Rh5Al2As (201) in Pbam / r2SCAN meta-GGA / work function: 4.79 eV
Zr6O in P2221, (100) surface / r2SCAN meta-GGA / work function: 3.55 eV
DyRhSb (210) in Pnma / r2SCAN meta-GGA / work function: 3.74 eV
Cr2GaC (10-10) in P63/mmc / r2SCAN meta-GGA / work function: 4.50 eV
Sc3TeS in P21/m, (10-2) surface / r2SCAN meta-GGA / work function: 3.07 eV
PaZrCo (101) in Fddd, no spin / r2SCAN meta-GGA / work function: 3.69 eV
Hg2Ir2O7 (211) in Fd-3m / r²SCAN+rVV10 / work function: 6.05 eV
TiMoN2 (10-10) in P63/mmc / r2SCAN meta-GGA / work function: 3.68 eV
AuZn4 in I4/m, (123) surface / r2SCAN meta-GGA / work function: 4.25 eV
SnSiTe3 (10-13) in P-31m / r²SCAN+rVV10 / work function: 5.04 eV
Y2Si in Cmcm, (132) surface / DFT (PBEsol) / work function: 3.10 eV
PdAu6 in R-3m, (10-14) surface / DFT (PBEsol) / work function: 5.09 eV
GdPd3 (110) in Pm-3m / r2SCAN meta-GGA / work function: 3.96 eV
full-Heusler Ni2NbGa (311), no spin / r2SCAN meta-GGA / work function: 4.45 eV
Sc3PtGe3 (113) in C2/m / r2SCAN meta-GGA / work function: 4.24 eV
IrZn4 in I4/m, (121) surface / r2SCAN meta-GGA / work function: 4.64 eV